formula & system & functional & remark & frozen-atom removal energy (to take neutral HfCl far away with every atom frozen) [eV] \\
\hline
reconstructed bare monoclinic HfO$_2$(001) with O then replaced by 2 Cl at 0.9 per nm² & recoil ejection of HfCl from the surface, entire HfCl fragment knocked perpendicularly away from the surface, initially held by 4 Hf–O bonds with its Hf atom 1.77 Å lower than the highest atom, lateral cell area 1.06 nm², 0 K & RPBE on r2SCAN geometries & not checked against measurements & 16.63 \\